1. Ga8Al2AsP3Sb6 (P1): PET-MAD-S 1.6+D3(BJ) (machine-learned potential) G$_H$ 36.55 GPa, VRH Young's modulus 91.35 GPa, frequency of the highest optical mode at Γ in the computed cell 384.7 cm⁻¹, alloy formation enthalpy from the Cm parent compounds Ga$_4$AlAs$_2$Sb$_3$ and Ga$_4$AlP$_2$Sb$_3$ -1.330 meV atom⁻¹